Computed values

scandium hafnium oxide Sc2Hf2O7 in #12; SevenNet-l3i5 (machine-learned potential); E_form: -3.44 eV per atom
zinc-blende MgSe in F-43m, +3% biaxial strain in the (001) plane; r2SCAN+D3(BJ) (remark: without LO-TO splitting); highest phonon wavenumber at q = 0 (without LO–TO splitting): 277 cm^-1
MgS3Te2Zn4 in #160; LDA; average volume per atom: 22.8 Å3/atom
AsCa4ClS2 in #139; r2SCAN+D3(BJ); directional harmonic mean hole mass ⟨1/mh*⟩⁻¹: 0.544 m_0